Pd5PtAg2 (space group P2/m) | DFT-PBEsol | density of states within about 0.4 eV of the Fermi energy: 1.245 states/eV per atom | VRH shear modulus G: 57.38 GPa | aggregate Young's modulus Y (VRH): 156.4 GPa | largest normal-mode wavenumber at the simulation cell's Brillouin-zone center: 223.7 cm^-1 | energy relative to the composition-weighted average of Pt3Ag and Pd3Ag in their R-3m forms: -12.45 meV per atom | isotropic Poisson ratio (VRH): 0.363
tetragonal TaNb2W3 (space group P4/mmm) | AM05 | density of states within about 0.4 eV of the Fermi energy: 0.710 states/eV per atom